Task: estimate the r²SCAN result for tetragonal CoSrGe3 [I4mm].
Answer: phonon-limited resistivity at 300 K along the most conductive direction (r2SCAN, with any spin-orbit correction) 20.38 μΩ cm

Q: What does r²SCAN give for Zr4C3 [C2/m]?
A: The phonon-limited resistivity at 300 K along the most conductive direction (r2SCAN, with any spin-orbit correction) is 23.08 μΩ cm.

Q: What does r²SCAN give for orthorhombic GaNi2Dy [Pna21] (spin-orbit: if heavy)?
A: The phonon-limited resistivity at 300 K along the most conductive direction (r2SCAN, with any spin-orbit correction) is 72.21 μΩ cm, the ρ_max/ρ_min over directions (r2SCAN, SOC-corrected where applicable) is 2.00, the phonon contribution to the resistivity at 77 K from Ziman's formula with the r2SCAN functional and any spin-orbit coupling (SOC) correction is 17.92 μΩ cm, the temperature coefficient of the phonon-limited resistivity at 300 K (r2SCAN, with any spin-orbit correction) is 0.355 % per K, the electron Drude lifetime τD at T = 300 K from r2SCAN, with spin–orbit correction if any is 8.8 fs and the unscreened plasma frequency ωp from the r²SCAN functional is 2.34 eV.

Task: estimate the r²SCAN result for monoclinic Sc4SeS4 [C2/m].
Answer: phonon-limited resistivity at 300 K along the most conductive direction (r2SCAN, with any spin-orbit correction) 37.60 μΩ cm

Task: estimate the r²SCAN result for tetragonal In2AsSe [P4/mmm].
Answer: phonon-limited resistivity at 300 K along the most conductive direction (r2SCAN, with any spin-orbit correction) 13.27 μΩ cm

Task: estimate the r²SCAN result for monoclinic Ti2Sc2N3 [C2/m].
Answer: phonon-limited resistivity at 300 K along the most conductive direction (r2SCAN, with any spin-orbit correction) 34.06 μΩ cm

Task: estimate the r²SCAN result for antiperovskite InSc3N.
Answer: phonon-limited resistivity at 300 K along the most conductive direction (r2SCAN, with any spin-orbit correction) 21.46 μΩ cm

Q: What does r²SCAN give for ScAg2In4 [P4/mmm]?
A: The phonon-limited resistivity at 300 K along the most conductive direction (r2SCAN, with any spin-orbit correction) is 16.04 μΩ cm.

Q: What does r²SCAN give for monoclinic AlZnLa [C2/m]?
A: The phonon-limited resistivity at 300 K along the most conductive direction (r2SCAN, with any spin-orbit correction) is 47.36 μΩ cm.

Q: What does r²SCAN give for orthorhombic Rh3TiZr2 [Immm]?
A: The phonon-limited resistivity at 300 K along the most conductive direction (r2SCAN, with any spin-orbit correction) is 11.54 μΩ cm.

Task: estimate the r²SCAN result for Ti4ZnGa3 [Fmmm].
Answer: phonon-limited resistivity at 300 K along the most conductive direction (r2SCAN, with any spin-orbit correction) 19.05 μΩ cm

Task: estimate the r²SCAN result for rhombohedral Ti5Ga2N3 [R-3m].
Answer: phonon-limited resistivity at 300 K along the most conductive direction (r2SCAN, with any spin-orbit correction) 51.96 μΩ cm

Task: estimate the r²SCAN result for Ti4MoSe4 [I4/m].
Answer: phonon-limited resistivity at 300 K along the most conductive direction (r2SCAN, with any spin-orbit correction) 60.04 μΩ cm

Task: estimate the r²SCAN result for Y2Pd4P3 [I-4m2].
Answer: phonon-limited resistivity at 300 K along the most conductive direction (r2SCAN, with any spin-orbit correction) 46.53 μΩ cm

Q: What does r²SCAN give for orthorhombic Ga3Zn2Ni7 [Fmmm]?
A: The phonon-limited resistivity at 300 K along the most conductive direction (r2SCAN, with any spin-orbit correction) is 5.67 μΩ cm.

Q: What does r²SCAN give for tetragonal Zr4CaN5 [I4/m]?
A: The phonon-limited resistivity at 300 K along the most conductive direction (r2SCAN, with any spin-orbit correction) is 18.76 μΩ cm.